Simulation summary

| Formula | Symmetry | Case | Functional | Remark | Result |
|---|---|---|---|---|---|
| 3C-silicon carbide | F-43m | K substituting for Si | DFT (r2SCAN) | this charge state isn't settled | QTAIM charge of the K atom with the defect in the +1 charge state 0.71 e |
| Si2ON2 | Cmc21 | interstitial K | DFT (r2SCAN) | may be far off, from a poor partition | QTAIM charge of the K atom with the defect in the +1 charge state 0.79 e |
| WO3 | P21/c | interstitial K | DFT (r2SCAN) | - | QTAIM charge of the K atom with the defect in the +1 charge state 0.82 e |
| diamond cubic silicon | Fd-3m | K interstitial | DFT (r2SCAN) | may be far off, from a poor partition | QTAIM charge of the K atom with the defect in the +1 charge state 0.50 e |
| o-hafnium oxide | Pca2$_1$ | K interstitial | DFT (r2SCAN) | this charge state isn't settled | QTAIM charge of the K atom with the defect in the -1 charge state 0.70 e |
| t-zirconia | - | K interstitial | DFT (r2SCAN) | - | QTAIM charge of the K atom with the defect in the +1 charge state 0.69 e; QTAIM charge of the K atom with the defect in the 0 charge state 0.60 e |
| zinc-blende GeSi | F-43m | K on Si's site | DFT (r2SCAN) | - | QTAIM charge of the K atom with the defect in the +1 charge state 0.68 e; QTAIM charge of the K atom with the defect in the 0 charge state 0.67 e; QTAIM charge of the K atom with the defect in the -1 charge state 0.66 e |
| α-SnO | P4/nmm | interstitial K | r2SCAN+rVV10 | - | QTAIM charge of the K atom with the defect in the +1 charge state 0.67 e |
| β-silicon nitride | - | K substituting for Si | DFT (r2SCAN) | this charge state isn't settled | QTAIM charge of the K atom with the defect in the +2 charge state 0.77 e; QTAIM charge of the K atom with the defect in the +1 charge state 0.76 e; QTAIM charge of the K atom with the defect in the -3 charge state 0.74 e |
| wurtzite aluminum nitride | P6$_3$mc | K interstitial | DFT (r2SCAN) | this charge state isn't settled; may be far off, from a poor partition | QTAIM charge of the K atom with the defect in the +1 charge state 0.59 e; QTAIM charge of the K atom with the defect in the -1 charge state 0.57 e |